Simulation summary

compound; symmetry; functional; result
Ba2ReTcO6; P4/mmm; r²SCAN; magnetic moment 0.00 μB per atom
NaAuSe2; P21/c; HSE; calculated band gap 1.61 eV
K6Si2O7; P21/c; r2SCAN+rVV10; magnetic moment 0.00 μB per atom
VMnB; Cmcm; GGA-PBE; "density 6.64 g/cm³; cohesive energy 5.67 eV/atom; states at Fermi level 1.03 per eV per atom"
BaOsCl6; P-1; r2SCAN+rVV10; formation energy -1.52 eV per atom
Be5(SO4)3Cl4; P-4; HSE; "calculated least direct gap 7.94 eV; density 2.36 g/cm³; energy above competing phases 58 meV/atom"
BiBO3; R-3c; r2SCAN+rVV10; calculated least direct gap 3.72 eV
KNiPdF5; Amm2; r2SCAN+U; formation energy -2.14 eV per atom